LAK gives an O vacancy in a stack of amorphous HfO2 between Pt(111) electrodes (3.5 Å from the electrode's outer plane at interface 1, in the amorphous HfO2, at a site bonded to 3 Hf, 9.9×10¹³ per cm²) (remark: one site in one model; includes another atom's leaving its site; run without spin) a number of electrons transferred from the defect to the electrode (Bader) of 0.85. DFT (PBEsol) predicts that Si on Al's site in a stack of amorphous Al2O3 between W(110) electrodes with 6.2 more O per nm² (3.1 Å from the electrode's outer plane at interface 1, in the amorphous Al2O3, at a site bonded to 4 O, 8.8×10¹³ per cm²) (remark: one site in one model) has a number of electrons transferred from the defect to the electrode (Bader) of 0.43 and an atoms-in-molecules (AIM) net charge on the silicon atom of 3.24 e. LAK gives N on O's site in a stack of orthorhombic Hf0.5Zr0.5O2 between W(001) electrodes (1.9 Å from the electrode's outer plane at interface 1, at a site bonded to 2 Hf + 1 W, 7.5×10¹³ per cm²) (remark: one site in one model) a number of electrons transferred from the defect to the electrode (Bader) of -0.23 and an atoms-in-molecules (AIM) net charge on the nitrogen atom of -1.67 e. LAK gives an oxygen vacancy in a Ti3AlC(001)/a-HfO2/Ti3AlC(001) electrode stack (2.1 Å from the electrode's outer plane at interface 2, at a site bonded to 2 Hf + 1 Ti, 7.2×10¹³ per cm²) (remark: one site in one model) a number of electrons transferred from the defect to the electrode (Bader) of -0.05.